{"compound": "cubic BAs (boron arsenide)", "space_group": "F-43m", "system": "decohesion between adjacent (110) planes, cleaved between atomic layers 1.69 Å apart, each surface terminated by both B and As", "method": "DFT (r2SCAN)", "remark": "on a k-mesh that may miss the band edges", "calculated E_g (rigid opening δ = 1.4 Å) [eV]": 0.15, "calculated E_g (rigid opening δ = 1.9 Å) [eV]": 0.12, "calculated E_g (rigid opening δ = 2.6 Å) [eV]": 0.10, "calculated E_g (rigid opening δ = 3.6 Å) [eV]": 0.09}
{"compound": "cubic BP (boron phosphide)", "space_group": "F-43m", "system": "tensile axis ∥ [110], all other σ_ij = 0", "method": "HSE06 on r2SCAN geometries", "remark": "past the first instability in r2SCAN; on a coarse k-mesh that may miss the band edges", "bandgap at the r2SCAN peak stress [eV]": 0.00}
{"compound": "BaTiO3", "space_group": "P4mm", "system": "tetragonal perovskite structure, in tension along [111], other stresses relaxed", "method": "HSE06 on r2SCAN geometries", "remark": "in r2SCAN the structure is unstable, or nearly so, even before it's strained; the structure may change to another form before the highest stress; on a coarse k-mesh that may miss the band edges", "bandgap at the r2SCAN peak stress [eV]": 4.70}
{"compound": "cubic CdSe (cadmium selenide)", "space_group": "F-43m", "system": "tensile axis ∥ [111], all other σ_ij = 0", "method": "DFT (r2SCAN)", "remark": "on a k-mesh that may miss the band edges", "calculated E_gap (tensile strain = 12.5%) [eV]": 0.46, "calculated E_gap (tensile strain = 15%) [eV]": 0.40, "calculated E_gap (tensile strain = 16.4%) [eV]": 0.41, "calculated E_gap (tensile strain = 17.5%) [eV]": 0.42, "calculated E_gap (tensile strain = 18.1%) [eV]": 0.48, "calculated E_gap (tensile strain = 18.8%) [eV]": 0.53}
{"compound": "cubic ZnSe (zinc selenide)", "space_group": "F-43m", "system": "pure shear stress on the (111) plane in the [11-2] direction", "method": "HSE06 on r2SCAN geometries", "remark": "on a coarse k-mesh that may miss the band edges", "bandgap at the r2SCAN peak stress [eV]": 1.12}